According to GGA-PBEsol, the Ga₂AlP₂Sb (100) surface in I-4m2 (8.1 Å slab) has an ionization potential of 4.8 eV.

According to GGA-PBEsol, MgCd₂ZnS₄ in Amm2 has a formation energy of -0.8 eV per atom.